At the DFT-HSE06 level, zinc substituting for aluminum near the interface of amorphous Al2O3 on amorphous In3GaZn2O8 (site in the amorphous In3GaZn2O8 film, 0.3 Å off interface 1, CN = 5 (O)) (remark: one site in one model; a metastable level; this method missed its lab check; includes rebonding) shows a vertical transition level relative to the a-In3GaZn2O8 valence band maximum, q = 0 → -1 of 2.84 eV, an ionic relaxation energy in charge state -1 after a vertical transition from charge state 0 of 1.81 eV and a ΔQ (0/-1) of 9.3 amu^½ Å.